ZnInGaO4 in R3m, Mg on In's site, ordered model, charge -1, no free-carrier scattering, 1e20 defects/cm³, averaged over directions; PBEsol (partly with r2SCAN force constants) + T-matrix and Boltzmann transport (remark: the same calculation in r2SCAN missed its lab check on dopants that give free carriers; the real, disordered material conducts heat much less well); lattice thermal conductivity at 300 K with defect scattering from the mass difference only 21.6 W/(m K)
zinc blende InP, Cuᵢ defect, net charge +1 per defect, number density 1 x 10^20/cm^3, scattering by free charge carriers excluded; HSE06 (partly with r2SCAN force constants) + T-matrix and Boltzmann transport (remark: the same calculation in r2SCAN missed its lab check on dopants that give free carriers; the defect's scattering is probably a little low; rough, as it relaxed to another structure than r2SCAN's; that move may be an artifact of one k-point); κph at 300 K for a 20 nm phonon-boundary scattering length 3.92 W/(m K); κph at 300 K for a 100 nm phonon-boundary scattering length 8.68 W/(m K); κph at 300 K for a 1000 nm phonon-boundary scattering length 16.9 W/(m K)
3C-SiC in F4̄3m, Al_C defect, defect density 1e20 cm-3, +1 charge state, 2 unpaired spins, electron-phonon scattering not included; HSE06 (partly with r2SCAN force constants) + T-matrix and Boltzmann transport (remark: the same calculation in r2SCAN missed its lab check on dopants that give free carriers; leaves out scattering by the defect's spin or reorientation; may not be converged in the phonon mesh; rough, as its electronic state depends on the k-points); lattice thermal conductivity at 300 K with defect scattering from the mass difference only 458 W/(m K)
zinc blende GaAs in F4̄3m, Bi_Ga defect, 1 × 10²⁰ neutral defects per cubic centimeter; r2SCAN + T-matrix and Boltzmann transport (remark: this method missed its lab check); lattice thermal conductivity at 300 K with defect scattering from the mass difference only 24.8 W/(m K); lattice thermal conductivity at 300 K with defect scattering from force-constant changes only 21.3 W/(m K)
zinc blende InAs in F4̄3m, arsenic vacancies, q = +3, without phonon-carrier scattering; r2SCAN + T-matrix and Boltzmann transport (remark: this method missed its lab check on dopants that give free carriers; the defect's scattering is probably a little low; the host's gap nearly or wholly closes in this functional; a lower structure may have been missed; this charge state may not be the stable one); lattice heat conductivity for 1 × 10¹⁷ defects per cubic centimetre at 300 K 24.0 W/(m K); lattice thermal conductivity at 300 K for a defect concentration of 1 × 10¹⁸ cm⁻³ 22.7 W/(m K); lattice heat conductivity for 1 × 10¹⁹ defects per cubic centimeter at 300 K 16.8 W/(m K); κL at 300 K with 1 × 10²⁰ defects/cm³ 8.24 W/(m K); phononic thermal conductivity at 300 K with 1 × 10²¹ defects per cubic centimetre 3.21 W/(m K)
diamond cubic Si, Se_Si defect, net charge +2 per defect, number density 1 x 10^20/cm^3, scattering by free charge carriers excluded; HSE06 (partly with r2SCAN force constants) + T-matrix and Boltzmann transport (remark: the same calculation in r2SCAN missed its lab check on dopants that give free carriers; from a small supercell, whose images affect the defect strongly); κph at 300 K for a 20 nm phonon-boundary scattering length 13.9 W/(m K); κph at 300 K for a 100 nm phonon-boundary scattering length 26.7 W/(m K); κph at 300 K for a 1000 nm phonon-boundary scattering length 44.2 W/(m K)
tetragonal rutile SnO₂, Y_Sn defect, q = -1, without phonon-carrier scattering, orientational average; r2SCAN + T-matrix and Boltzmann transport (remark: this method missed its lab check on dopants that give free carriers; the defect's scattering is probably a little low); lattice heat conductivity for 1 × 10¹⁷ defects per cubic centimetre at 300 K 47.1 W/(m K); lattice thermal conductivity at 300 K for a defect concentration of 1 × 10¹⁸ cm⁻³ 47.0 W/(m K); lattice heat conductivity for 1 × 10¹⁹ defects per cubic centimeter at 300 K 46.1 W/(m K); κL at 300 K with 1 × 10²⁰ defects/cm³ 40.1 W/(m K); phononic thermal conductivity at 300 K with 1 × 10²¹ defects per cubic centimetre 23.8 W/(m K)
bixbyite In2O3 in Ia-3, Ga on In's site, S6-symmetric In site, charge +2, no free-carrier scattering, 1e20 defects/cm³; r2SCAN + T-matrix and Boltzmann transport (remark: this method missed its lab check on dopants that give free carriers; the defect's scattering is probably a little low; rough, as an atom is too loosely held to be harmonic); lattice thermal conductivity at 300 K with defect scattering from force-constant changes only 9.09 W/(m K)
diamond (C), Mo_C defect, charge q = 0, 2S = 2, n_def = 1×10²⁰ cm⁻³; HSE06 (partly with r2SCAN force constants) + T-matrix and Boltzmann transport (remark: the same calculation in r2SCAN missed its lab check; leaves out scattering by the defect's spin or reorientation; from a small supercell, whose images affect the defect strongly); lattice thermal conductivity at 300 K with defect scattering from the mass difference only 599 W/(m K); lattice thermal conductivity at 300 K with defect scattering from force-constant changes only 755 W/(m K)
BN in F-43m, Sb on B's site, charge +2, no free-carrier scattering; PBEsol (partly with r2SCAN force constants) + T-matrix and Boltzmann transport (remark: the same calculation in r2SCAN missed its lab check on dopants that give free carriers; the defect's scattering is probably a little low; from a small supercell, whose images affect the defect strongly); lattice heat conductivity for 1 × 10¹⁷ defects per cubic centimetre at 300 K 861 W/(m K); lattice thermal conductivity at 300 K for a defect concentration of 1 × 10¹⁸ cm⁻³ 820 W/(m K); lattice heat conductivity for 1 × 10¹⁹ defects per cubic centimeter at 300 K 660 W/(m K); κL at 300 K with 1 × 10²⁰ defects/cm³ 308 W/(m K); phononic thermal conductivity at 300 K with 1 × 10²¹ defects per cubic centimetre 77.0 W/(m K)
α-GaN, K_Ga defect, q = -2, without phonon-carrier scattering, orientational average; PBEsol (partly with r2SCAN force constants) + T-matrix and Boltzmann transport (remark: the same calculation in r2SCAN missed its lab check on dopants that give free carriers; the defect's scattering is probably a little low); lattice heat conductivity for 1 × 10¹⁷ defects per cubic centimetre at 300 K 224 W/(m K); lattice thermal conductivity at 300 K for a defect concentration of 1 × 10¹⁸ cm⁻³ 218 W/(m K); lattice heat conductivity for 1 × 10¹⁹ defects per cubic centimeter at 300 K 181 W/(m K); κL at 300 K with 1 × 10²⁰ defects/cm³ 91.1 W/(m K); phononic thermal conductivity at 300 K with 1 × 10²¹ defects per cubic centimetre 29.1 W/(m K)
monoclinic HfO2 in P21/c, Mg on Hf's site, charge -2, no free-carrier scattering, averaged over directions; r2SCAN + T-matrix and Boltzmann transport (remark: this method missed its lab check on dopants that give free carriers; the defect's scattering is probably a little low; the host's anharmonic force constants fit less well than usual); lattice heat conductivity for 1 × 10¹⁷ defects per cubic centimetre at 300 K 13.0 W/(m K); lattice thermal conductivity at 300 K for a defect concentration of 1 × 10¹⁸ cm⁻³ 13.0 W/(m K); lattice heat conductivity for 1 × 10¹⁹ defects per cubic centimeter at 300 K 12.8 W/(m K); κL at 300 K with 1 × 10²⁰ defects/cm³ 10.9 W/(m K); phononic thermal conductivity at 300 K with 1 × 10²¹ defects per cubic centimetre 5.97 W/(m K)
monoclinic Ga₂O₃, P_O defect, threefold-coordinated O site with two tetrahedral Ga neighbors, -1 charge state, P displaced off-site, free-carrier scattering neglected, defect concentration 1×10²⁰ cm⁻³, directionally averaged; HSE06 (partly with r2SCAN force constants) + T-matrix and Boltzmann transport (remark: the same calculation in r2SCAN missed its lab check on dopants that give free carriers); lattice thermal conductivity at 300 K with defect scattering from the mass difference only 16.1 W/(m K)
cubic GaP, Mgᵢ defect, net charge +2 per defect, number density 1 x 10^20/cm^3, scattering by free charge carriers excluded; HSE06 (partly with r2SCAN force constants) + T-matrix and Boltzmann transport (remark: the same calculation in r2SCAN missed its lab check on dopants that give free carriers; the defect's scattering is probably a little low); κph at 300 K for a 20 nm phonon-boundary scattering length 6.27 W/(m K); κph at 300 K for a 100 nm phonon-boundary scattering length 14.1 W/(m K); κph at 300 K for a 1000 nm phonon-boundary scattering length 33.5 W/(m K)
wurtzite AlN in P6₃mc, P_Al defect, net charge +2 per defect, number density 1 x 10^20/cm^3, scattering by free charge carriers excluded; HSE06 (partly with r2SCAN force constants) + T-matrix and Boltzmann transport (remark: the same calculation in r2SCAN missed its lab check on dopants that give free carriers; the defect's scattering is probably a little low); in-plane (⊥ c) lattice thermal conductivity at 300 K 266 W/(m K); c-axis lattice thermal conductivity κL at 300 K 238 W/(m K)
B1 MgO, Cd_Mg defect, 1 × 10²⁰ neutral defects per cubic centimeter; HSE06 (partly with r2SCAN force constants) + T-matrix and Boltzmann transport (remark: the same calculation in r2SCAN missed its lab check); κph at 300 K for a 20 nm phonon-boundary scattering length 17.1 W/(m K); κph at 300 K for a 100 nm phonon-boundary scattering length 26.1 W/(m K); κph at 300 K for a 1000 nm phonon-boundary scattering length 33.9 W/(m K)
zinc-blende AlP in F-43m, As on Al's site, charge +2, no free-carrier scattering, 1e20 defects/cm³; PBEsol (partly with r2SCAN force constants) + T-matrix and Boltzmann transport (remark: the same calculation in r2SCAN missed its lab check on dopants that give free carriers; the defect's scattering is probably a little low); lattice thermal conductivity at 300 K with defect scattering from force-constant changes only 66.7 W/(m K)
cubic BAs in F4̄3m, Mg_B defect, q = -1, without phonon-carrier scattering; HSE06 (partly with r2SCAN force constants) + T-matrix and Boltzmann transport (remark: the same calculation in r2SCAN missed its lab check on dopants that give free carriers); lattice heat conductivity for 1 × 10¹⁷ defects per cubic centimetre at 300 K 1570 W/(m K); lattice thermal conductivity at 300 K for a defect concentration of 1 × 10¹⁸ cm⁻³ 1250 W/(m K); lattice heat conductivity for 1 × 10¹⁹ defects per cubic centimeter at 300 K 500 W/(m K); κL at 300 K with 1 × 10²⁰ defects/cm³ 135 W/(m K); phononic thermal conductivity at 300 K with 1 × 10²¹ defects per cubic centimetre 46.0 W/(m K)
diamond-cubic Ge, Zn_Ge defect, net charge -2 per defect, number density 1 x 10^20/cm^3, scattering by free charge carriers excluded; HSE06 (partly with r2SCAN force constants) + T-matrix and Boltzmann transport (remark: the same calculation in r2SCAN missed its lab check on dopants that give free carriers); lattice thermal conductivity at 300 K with defect scattering from the mass difference only 66.2 W/(m K); lattice thermal conductivity at 300 K with defect scattering from force-constant changes only 48.7 W/(m K)
beta-Si₃N₄, Cr_Si defect, charge q = 0, 2S = 2, n_def = 1×10²⁰ cm⁻³; r2SCAN + T-matrix and Boltzmann transport (remark: this method missed its lab check; leaves out scattering by the defect's spin or reorientation; this method makes the pure crystal's conductivity far too high); in-plane (⊥ c) lattice thermal conductivity at 300 K 82.7 W/(m K); c-axis lattice thermal conductivity κL at 300 K 153 W/(m K)
B3 AlAs, H_As defect, charge state +2, off-center H, free-carrier scattering neglected, defect concentration 1×10²⁰ cm⁻³; r2SCAN + T-matrix and Boltzmann transport (remark: this method missed its lab check on dopants that give free carriers; the defect's scattering is probably a little low); lattice thermal conductivity at 300 K with defect scattering from force-constant changes only 23.9 W/(m K)
zincite (ZnO), Be_Zn defect, uncharged defects at 1E20/cm3, mean over crystal directions; PBEsol (partly with r2SCAN force constants) + T-matrix and Boltzmann transport (remark: the same calculation in r2SCAN missed its lab check); κph at 300 K for a 20 nm phonon-boundary scattering length 9.05 W/(m K); κph at 300 K for a 100 nm phonon-boundary scattering length 17.0 W/(m K); κph at 300 K for a 1000 nm phonon-boundary scattering length 27.8 W/(m K)
zinc blende BP in F4̄3m, La_B defect, charge state 0, optimized geometry with off-center La, 1E20 defects/cc; HSE06 (partly with r2SCAN force constants) + T-matrix and Boltzmann transport (remark: the same calculation in r2SCAN missed its lab check; from a small supercell, whose images affect the defect strongly; rough, as an atom is too loosely held to be harmonic; the force constants are rough); lattice thermal conductivity at 300 K with defect scattering from the mass difference only 142 W/(m K); lattice thermal conductivity at 300 K with defect scattering from force-constant changes only 133 W/(m K)
wurtzite BeO, B_Be defect, charge state -1, off-center B, free-carrier scattering neglected, defect concentration 1×10²⁰ cm⁻³; HSE06 (partly with r2SCAN force constants) + T-matrix and Boltzmann transport (remark: the same calculation in r2SCAN missed its lab check on dopants that give free carriers; the defect's scattering is probably a little low); in-plane (⊥ c) lattice thermal conductivity at 300 K 137 W/(m K); c-axis lattice thermal conductivity κL at 300 K 159 W/(m K)